First-principles data

Al3AuIr2Zr3 [P-62m, #189], (10-10) surface, 6.3 Å slab by hybrid DFT (HSE06) → work function 4.1 eV
In2V3HfC2 [P3m1, #156] by r²SCAN+rVV10 → formation energy -0.5 eV per atom